## SrGa4O7(110)/Ba2NF(10-14) stack
r2SCAN+rVV10 with HSE06 band edges results
barrier height for holes going from SrGa4O7 to Ba2NF: -3.27 eV
barrier height for electrons going from Ba2NF to SrGa4O7: -0.74 eV

## Pnma LaYO3(100) on P-6m2 WC(10-10)
r2SCAN+rVV10 results
remark: this method missed its lab check
bulk static dielectric constant of the film material along the film normal: 27.6
bulk ε_∞,zz of the film material (z along the film normal): 4.32

## film of ZrCl2(0001) on ZnCr2O4(111)
r2SCAN+rVV10 results
work per unit area to separate the interface into two free surfaces: 0.18 J m-2
shortest interatomic distance across the interface: 2.86 Å
dipole-induced potential shift at the interface: -0.28 eV

## Ga0.5625In0.4375As/InP0.5As0.5 heterostructure, pseudomorphic on InP(001)
HSE06 with spin–orbit coupling results
barrier height for electrons going from Ga0.5625In0.4375As to InP0.5As0.5: 0.065 eV
barrier height for holes going from Ga0.5625In0.4375As to InP0.5As0.5: 0.142 eV
calculated band gap of Ga0.5625In0.4375As: 0.627 eV
calculated band gap of InP0.5As0.5: 0.834 eV

## Cr(110) deposited on rock salt-structured MgO(001)
r2SCAN+rVV10 with HSE06 band edges results
n-type Schottky barrier height: 2.76 eV

## AlSb0.9375P0.0625/GaSb heterostructure, pseudomorphic on AlAs0.25Sb0.75(110)
HSE06 with spin–orbit coupling results
barrier height for electrons going from AlSb0.9375P0.0625 to GaSb: -0.130 eV
barrier height for holes going from AlSb0.9375P0.0625 to GaSb: -0.500 eV
calculated band gap of AlSb0.9375P0.0625: 1.297 eV
calculated band gap of GaSb: 0.668 eV

## CoGe2(110) contact on cubic CdS(100)
r2SCAN+rVV10 with HSE06 band edges results
remark: this method failed a lab check: a barrier's change between two metals on one substrate
n-type Schottky barrier height: 0.55 eV
p-type Schottky barrier height: 1.56 eV

## film of Zr3AlN(001) on Ge2ON2(100)
r2SCAN+rVV10 results
shortest interatomic distance across the interface: 2.13 Å
dipole-induced potential shift at the interface: -2.85 eV

## AgTaO3/SrGeO3 heterostructure, pseudomorphic on SrTiO3(001)
a dielectric-dependent hybrid with spin–orbit coupling results
remark: this method failed a lab check: barrier for electrons
barrier height for electrons going from AgTaO3 to SrGeO3: -1.493 eV

## a-AlO0.6N0.6/4H-SiC
r2SCAN with hybrid band edges results
remark: a learned potential made the glass
barrier height for holes going from 4H-SiC to AlO0.6N0.6: 1.218 eV

## NiAl(110) deposited on FeB-structured ZrSi(210)
r2SCAN+rVV10 results
reversible work per unit area to separate the interface into two free surfaces: 2.78 J m-2
work of adhesion W_ad (at most 2γ_metal): 2.78 J m-2
contact angle θ: 67 °
equilibrium interface separation d_eq: 1.76 Å

## Fd-3m HfMo2(111) on F-43m InSb(111)A
r2SCAN+rVV10 results
remark: this method failed a lab check: work of separation
work per unit area to separate the interface into two free surfaces: 3.05 J m-2

## interface between crystalline TaZrN2 and a-ZrO2, with 2 O/nm² at the interface
r²SCAN results
remark: a learned potential made the glass; this method failed its lab check
effective workfunction Φ_eff: 3.704 eV

## film of NiF2(100) on cubic GeTe(100)
r2SCAN+rVV10 results
work per unit area to separate the interface into two free surfaces: 0.31 J m-2
shortest interatomic distance across the interface: 3.18 Å
dipole-induced potential shift at the interface: 0.77 eV

## film of YB12(110) on SiC(110) (F-43m)
r2SCAN+rVV10 results
remark: this method failed a lab check: work of separation
work per unit area to separate the interface into two free surfaces: 4.15 J m-2

## film of rhombohedral Al2O3(0001) on single-layer WS2
r2SCAN+rVV10 results
remark: this method missed its lab check
bulk static dielectric constant of the film material along the film normal: 11.2
bulk ε_∞,zz of the film material (z along the film normal): 3.08

## TaB contact to 4H-SiC(000-1)
r2SCAN with HSE06 band edges results
remark: this method failed its lab check
n-type Schottky barrier height: 1.39 eV
p-type Schottky barrier height: 1.75 eV

## Be(0001) deposited on TiO2(110) (rutile type)
r2SCAN+rVV10 results
equilibrium interface separation d_eq: 0.96 Å

## Ta2Se on 3C-SiC(001)
r²SCAN results
interfacial energy γ: 1.04 J m-2

## SiO2/Si0.5Ge0.5(001) heterojunction with an interfacial Na interstitial, at a coverage of 1.62 × 10¹⁴ atoms cm⁻²
r²SCAN results
remark: a nearly equal site gives another shift; includes band bending; a lone dopant may differ; an idealized interface; this method failed its lab check
upward shift of the SiO2 band edges relative to those of Si0.5Ge0.5 caused by the dopant: -2.08 eV

## amorphous Mg0.6Ti0.4O1.4 on GaAs
dielectric-dependent PBE0 results
remark: a learned potential made the glass; this method failed its lab check
calculated electronic band gap of the insulating layer: 5.850 eV

## Ti5Si3 on GaP(001)
r²SCAN results
interfacial energy γ: 0.26 J m-2

## Pm-3m Ni3Si(110) on I-42d CuInTe2(110)
r2SCAN+rVV10 with HSE06 band edges results
remark: this method failed a lab check: a barrier's change between two metals on one substrate
n-type Schottky barrier height: 0.31 eV
p-type Schottky barrier height: 0.52 eV

## film of ZrGeO4(112) on V2O5(001)
r2SCAN+rVV10 results
work per unit area to separate the interface into two free surfaces: 0.47 J m-2
shortest interatomic distance across the interface: 1.97 Å
dipole-induced potential shift at the interface: 0.62 eV

## film of ZrMo2(111) on TaNi3(010)
r2SCAN+rVV10 results
work per unit area to separate the interface into two free surfaces: 5.38 J m-2
shortest interatomic distance across the interface: 2.30 Å
CPD: -0.08 eV

## GdSi2 contact to InGaP2(001)
r²SCAN results
interfacial energy γ: -0.47 J m-2

## BaO2(001)/YScO3(100) stack
r2SCAN+rVV10 with HSE06 band edges results
barrier height for holes going from BaO2 to YScO3: 0.67 eV
barrier height for electrons going from YScO3 to BaO2: -1.78 eV

## P213 CoSi(100) on Fd-3m TiW(100) [bcc (100)]
r2SCAN+rVV10 results
work per unit area to separate the interface into two free surfaces: 4.62 J m-2
shortest interatomic distance across the interface: 2.44 Å
CPD: 0.79 eV

## MgTe(10-10)/Na3OCl(100) stack
r2SCAN+rVV10 with HSE06 band edges results
barrier height for holes going from MgTe to Na3OCl: 1.27 eV
barrier height for electrons going from Na3OCl to MgTe: 0.72 eV

## film of BaMoO3(110) on InGaP2(100) [zincblende (110)]
r2SCAN+rVV10 results
remark: this method failed a lab check: work of separation
work per unit area to separate the interface into two free surfaces: 1.42 J m-2

## film of SnO2(110) on SrY2O4(001)
r2SCAN+rVV10 results
work per unit area to separate the interface into two free surfaces: 1.45 J m-2
shortest interatomic distance across the interface: 1.98 Å
dipole-induced potential shift at the interface: 1.46 eV

## 4H-SiC(0001) contacted by Ti(0001), with fluorine in an interstitial site at the interface, at a coverage of 3.05 × 10¹⁴ atoms cm⁻²
HSE06 results
remark: a lone dopant may differ; an idealized interface; the same calculation in r2SCAN failed its lab check on Si and Ge
ΔSBH for electrons (doped − undoped): 0.00 eV